| compound | case | functional | remark | result |
|---|---|---|---|---|
| amorphous Ga2O3 (a-Ga2O3) | O atom (bonded to 3 Ga; 2.92 Å from the defect) (the higher in coupling of 2 such) at an O vacancy holding two H (charge +2; as one H on metal and a hydroxyl; the missing O was bonded to 3 Ga; nearest metals Ga at 1.8 Å, Ga at 1.9 Å, Ga at 2.3 Å, Ga at 3.0 Å and Ga at 3.7 Å) | HSE06 on r²SCAN geometries | such values missed their lab check; a learned potential made the glass | ¹⁷O quadrupole coupling constant (C_Q) 6.21 MHz |
| indium zinc oxide (amorphous, 1 In per 3 Zn) | O atom (bonded to 1 In and 3 Zn; 3.39 Å from the defect) at an O vacancy with one H 3.7 Å away (charge -1; as H on metal; the missing O was bonded to 4 Zn; the metals nearest to the vacant site are Zn at 1.3 Å, Zn at 1.7 Å, Zn at 1.7 Å, Zn at 2.8 Å and In at 3.3 Å) | LAK on r²SCAN geometries | such values missed their lab check; a learned potential made the glass; it may ionize in a larger cell; metals trap two of the electrons, and in HSE06 such forms are almost never as stable as charge +1; includes a lasting rearrangement of the glass | ¹⁷O quadrupole coupling constant (C_Q) 1.31 MHz |
| indium zinc oxide (amorphous, 2 In per 1 Zn) | O atom (neighbours In at 2.06 Å (which has 5 O), In at 2.17 Å (6 O), In at 2.20 Å (5 O), In at 2.27 Å (5 O); 2.39 Å from the defect) at an O vacancy holding one H (charge +1; as H on metal; the missing O was bonded to 4 In; nearest metals In at 1.9 Å, In at 2.1 Å, In at 2.4 Å, In at 2.6 Å and In at 3.3 Å) | LAK on r²SCAN geometries | such values missed their lab check; a learned potential made the glass | ¹⁷O quadrupole coupling constant (C_Q) 1.95 MHz; EFG asymmetry parameter η 0.25 |
| indium zinc oxide (amorphous, 1 In per 2 Zn) | O atom (bonded to 1 In and 3 Zn; 3.60 Å from the defect) at an O vacancy with one H 4.2 Å away (charge -1; as H on metal; the missing O was bonded to 2 In and 2 Zn; the metals nearest to the vacant site are In at 1.6 Å, Zn at 2.0 Å, Zn at 2.5 Å, In at 3.1 Å and Zn at 3.3 Å) | DFT-r2SCAN | such values missed their lab check; a learned potential made the glass; it may ionize in a larger cell; metals trap two of the electrons, and in HSE06 such forms are almost never as stable as charge +1; the sign means little, as η is near 1 | ¹⁷O quadrupole coupling constant (C_Q) 2.58 MHz; EFG asymmetry parameter η 0.97 |